DFT results

At the r2SCAN on HSE06 geometries level, a C substitutional on B adjacent to a C substitutional on N (CB–CN) in hexagonal boron nitride (at the measured lattice, charge -1, spin 1/2, about C2v symmetry, nucleus: B with 3 N at 1.44 to 1.45 Å, 2.49 Å from the atom with the most spin, mean of 2 alike) (remark: in a test radical the isotropic part was over 25% off the all-electron value) shows a ¹¹B isotropic HFCC of 5.90 MHz and a dipolar hyperfine coupling T of ¹¹B (A∥ = a_iso + 2T) of 2.34 MHz.